compound; system; theory; remark; isotropic hyperfine constant a(²⁹Si) [MHz]; ²⁹Si anisotropic HFCC A_aniso (A∥ = A_iso + 2A_aniso) [MHz]
c-Si; iron on a lattice site, charge +1, spin 3/2, about Cs symmetry, nucleus: Si with 3 Si at 2.33 to 2.37 Å and 1 Fe at 2.36 Å, 2.36 Å from the atom with the most spin; DD-PBE0 on HSE06 geometries; "not fully relaxed; may be spin-contaminated; not a gapped ground state in this method; sensitive to the k-mesh; the isotropic part lacks core polarization"; 5.29; -1.86